{"compound": "hafnium titanate(110) surface", "space_group": "Pmc2_1, #26", "system": "10.7 Å film", "method": "SevenNet-0 (machine-learned potential)", "remark": "doubtful", "surface energy [J/m²]": 0.5}
{"compound": "lithium tetrathiophosphate(100) surface", "space_group": "I-42m, #121", "system": "8.3 Å film", "method": "CHGNet 0.3.0 (machine-learned potential)", "surface energy [J/m²]": 0.2}
{"compound": "ZrRuNiSi2(100) surface", "space_group": "I-4m2, #119", "system": "7.7 Å film", "method": "PBE", "surface energy [J/m²]": 2.3}
{"compound": "antifluorite dimagnesium germanide(111) surface", "space_group": "Fm-3m, #225", "system": "18.4 Å film", "method": "PBEsol", "surface energy [J/m²]": 0.6}
{"compound": "CaZrS3", "space_group": "Pnma", "system": "(010) surface, 3.7 Å film", "method": "PBEsol", "surface energy [J/m²]": 0.5}
{"compound": "VCoSi(010) surface", "space_group": "Pnma, #62", "system": "3.5 Å film", "method": "r²SCAN", "surface energy [J/m²]": 2.7}
{"compound": "orthorhombic magnesium silicon nitride(100) surface", "space_group": "Pna2_1, #33", "system": "5.3 Å film", "method": "PBE", "remark": "doubtful: it includes the strain energy of another functional's geometry", "surface energy [J/m²]": 1.9}
{"compound": "HfNbC2(11-20) surface", "space_group": "P-6m2, #187", "system": "9.6 Å film", "method": "SevenNet-l3i5 (machine-learned potential)", "surface energy [J/m²]": 2.4}